crystal & symmetry & case & theory & electron affinity (EA) [eV] \\
\hline
BiMgBaH(101) & P4/nmm & d_slab = 8.4 Å & HSE & 3.03 \\
HgK₂Cl₄(001) & C2/m & d_slab = 6.9 Å & LDA & 3.03 \\